Calculated properties

formula, system, functional, remark, result
sublimation 1/4 Zn4(C5H9O2)4(Et)4(s) → ZnC7H14O2(g) (C5H9O2 has SMILES [O-]CC1CCCO1), I41/a molecular crystal with 2 formula units in the primitive unit cell, PBE0-D4//rev-vdW-DF2, the same calculation in rev-vdW-DF2 missed its lab check on differences between like compounds, static sublimation energy without vibrational contributions 136.1 kJ mol⁻¹; enthalpy change on sublimation at 298 K 133.1 kJ mol⁻¹
bare Ni(111) substrate, "ordered monolayer of the thiol C8H18S (R-SH → RS* + ½ H2, R = octyl), 4.81 molecules per square nanometre, with 1 in the computational cell", rev-vdW-DF2, this kind of calculation missed its lab check; such changes were mostly too negative, work function shift ΔΦ on coating -2.04 eV